Computed values

r²SCAN gives tetragonal YIr4Sn6 [I-42m] a shear modulus of 60.9 GPa, a Young's modulus of 159 GPa, a Poisson ratio of 0.31, a density of 11 g/cm³, a hydrostatic bulk modulus of 137 GPa and a universal anisotropy index of 0.31.